| compound | system | method | remark | thermochemical threshold energy at 0 K [eV] |
|---|---|---|---|---|
| ZrOCl⁻ formation by electron attachment to gas-phase ZrOCl<sub>2</sub> with loss of a neutral chlorine atom | - | ωB97M-V//ωB97X-D3(BJ) | not checked against measurements; spin-contaminated | 3.57 |
| gas-phase dissociative electron attachment e⁻ + ZrCl2(NMe2) → ZrCl(NMe2)⁻ + Cl | - | r2SCAN-D4//ωB97X-D3(BJ) | not checked against measurements | 4.72 |
| the gas-phase dissociative ionization e⁻ + FeH → Fe⁺ + H + 2 e⁻ | - | B2GP-PLYP-D3(BJ)//ωB97X-D3(BJ) | not checked against measurements; spin-contaminated; a ground state's spin is unsure | 9.31 |
| electron-induced dipolar dissociation of gaseous NbOCl into Cl⁻ and NbO⁺ | - | PBE0-D3(BJ)//ωB97X-D3(BJ) | not checked against measurements | 8.16 |
| gas-phase dissociative ionization e⁻ + GaMe2(OAc) → GaMe(OAc)⁺ + CH3 + 2 e⁻ | - | r2SCAN-D4//ωB97X-D3(BJ) | not checked against measurements | 9.51 |
| HfCl<sub>2</sub>(NH<sub>3</sub>)⁻ formation by electron attachment to gas-phase HfCl<sub>3</sub>(NH<sub>3</sub>) with loss of a neutral chlorine atom | - | CCSD(T)//ωB97X-D3(BJ) | not checked against measurements | 4.60 |
| electron-attachment-induced fragmentation of an isolated Co(O<sub>2</sub>CH)<sub>2</sub> molecule into isomerized Co(O<sub>2</sub>CH)⁻ and O<sub>2</sub>CH | - | r2SCAN-D4//ωB97X-D3(BJ) | not checked against measurements | 3.23 |
| CH<sub>2</sub>⁻ + CH channel of dissociative attachment to C<sub>2</sub>H<sub>3</sub> in the gas phase | parent molecule: vinyl radical | ωB97M-V//ωB97X-D3(BJ) | not checked against measurements | 6.40 |
| loss of H⁻ from Hf(O)H<sub>2</sub> on gas-phase electron attachment to leave neutral Hf(O)H | - | r2SCAN-D4//ωB97X-D3(BJ) | not checked against measurements | 2.23 |
| the gas-phase dissociative electron attachment e⁻ + Se(CF3)Cl → Se(CF3) + Cl⁻ | - | r2SCAN-D4//ωB97X-D3(BJ) | not checked against measurements | -0.94 |
| PtI<sub>2</sub>⁻ formation by electron attachment to gas-phase PtI<sub>3</sub> with loss of a neutral iodine atom | - | B2GP-PLYP-D3(BJ)//ωB97X-D3(BJ) | not checked against measurements; includes a large, rough spin-orbit shift | -1.86 |
| dissociative (e,2e) reaction of gas-phase COBr<sub>2</sub> leading to neutral CBr<sub>2</sub> and the O⁺ ion | - | B2GP-PLYP-D3(BJ)//ωB97X-D3(BJ) | not checked against measurements | 20.93 |
| gas-phase dissociative electron attachment e⁻ + ZrF4(PMe3) → ZrF4⁻ + PMe3 | - | ωB97M-V//ωB97X-D3(BJ) | not checked against measurements | 0.28 |
| the gas-phase dissociative ionization e⁻ + TaCl3I → TaCl2I⁺ + Cl + 2 e⁻ | - | ωB97M-V//ωB97X-D3(BJ) | not checked against measurements | 11.85 |
| the gas-phase dissociative ionization e⁻ + YCl3(NCMe) → YCl2(NCMe)⁺ + Cl + 2 e⁻ | NCMe: acetonitrile | PBE0-D3(BJ)//ωB97X-D3(BJ) | not checked against measurements | 10.78 |
| gas-phase dissociative electron attachment e⁻ + Ta(OEt)2 → Ta(OEt)⁻ + OEt | - | B2GP-PLYP-D3(BJ)//ωB97X-D3(BJ) | not checked against measurements; a ground state's spin is unsure; a structure keeps a stray imaginary mode | 5.39 |